{"compound": "KRb₃Pt₂H₄", "space_group": "No. 115", "method": "GGA-PBEsol", "atomic volume [Å3/atom]": 25.3}
{"compound": "TiMoNi", "space_group": "Fmmm", "method": "GGA-PBEsol", "B0 [GPa]": 212}
{"compound": "RbNaCdSnS₄", "space_group": "No. 82", "method": "PET-OMAD-S (machine-learned potential)", "B0 [GPa]": 27}
{"compound": "Cd₂SeTe", "space_group": "No. 123", "method": "DFT-LDA", "ΔHf [eV atom⁻¹]": -0.32}
{"compound": "AuLiCuPSe4", "space_group": "I-4", "system": "+1.5% uniaxial strain along [001]", "method": "SCAN0", "calculated band gap [eV]": 2.37}
{"compound": "Ba₂HfZrO₆", "space_group": "No. 123", "system": "under biaxial strain of -2.4% in the (001) plane", "method": "r²SCAN", "remark": "without LO-TO splitting", "highest Γ-point phonon frequency [cm^-1]": 871}
{"compound": "Al₂S₃", "space_group": "No. 167", "system": "at 4 gigapascals", "method": "r²SCAN", "lowest zone-centre optic mode frequency (negative when imaginary) [cm^-1]": 180.5}
{"compound": "SrMgIn₂Al", "space_group": "No. 119", "method": "GGA-PBEsol", "single-crystal elastic constant C33 [GPa]": 94.06, "single-crystal elastic constant C44 [GPa]": 34.72, "direction-averaged Drude plasma frequency [eV]": 4.232, "intraband plasma frequency ωp (E ∥ ab) [eV]": 4.771, "c-axis unscreened plasma energy [eV]": 2.865, "⟨ρλ⟩ (orientational average) [10⁻¹⁶ Ω m²]": 23.30}